formula; symmetry; system; method; remark; result
α-quartz SiO2(0001) covered with geminal silanols at a density of 9.7 nm⁻²; -; band of the O-H stretch of hydrogen-bonded OH bonded to Si (3 modes per cell) at the reacting site after the step O-H* + HfCl4 → O-HfCl3* + HCl, 1.4 nm² cell; rev-vdW-DF2; the product may have lower forms; average bond length for the stretching mode 0.997 Å
Ga3AlP4; P-43m, no. 215; Ir on the Ga site, an ordered alloy; r2SCAN; -; "Q_Bader(Ir), q = +2 -0.14 e; Q_Bader(Ir), q = +1 -0.14 e"
tantalum metal; P4_2/mnm, no. 136; Zn_i migration; optB86b-vdW on r²SCAN geometries; the same calculation in r2SCAN missed its lab check; energy of the highest transition state relative to the substitutional impurity 3.66 eV
the gas-phase reaction GaCl2(NHtBu) → GaCl2(NH2) + Me2C=CH2; -; -; ωB97M-V//PBE0-D3(BJ); not checked against measurements; "ΔGr at 298 K and 1 bar 10 kJ/mol; ΔGr at 500 K and 1 bar -28 kJ/mol"